Computed values

Ir(CH2CHCH2)(CO)3* on NH-precovered Ir(111), 5.6 NH nm⁻² (slab area 1.61 × 10⁻¹⁴ cm² per cell) was studied in rev-vdW-DF2 (remark: a bond is so stretched that an adsorbate may be little more than its pieces; a ligand is bound by another atom than usual; the layer rearranges into a higher form than its reference, and a lower one may exist; an adsorbed state may be short-lived; the layer has a lower arrangement that the search missed; the search may have missed a lower arrangement of the layer), where its shortest iridium-iridium bond from adsorbate to surface equals 2.70 angstrom, its shortest adsorbate-to-substrate C–Ir bond distance equals 1.95 angstrom, its longest Ir–C bond in the adsorbed species equals 2.24 angstrom, its d_max(C-C) within the adsorbate equals 1.43 angstrom and its longest C–O bond in the adsorbed species equals 1.24 angstrom.